N dangling bond (backed by two Si) with added H near the interface of Si3N4 on the polar faces of Al0.25Ga0.75N, d = 3.3 Å into a-Si3N4 from the metal-polar (0001) Al0.25Ga0.75N interface (#1); HSE06 (remark: one site in one model; shallow levels aren't counted; a lower structure may be missing); stable charge state across the Al0.25Ga0.75N band gap: 0.00 e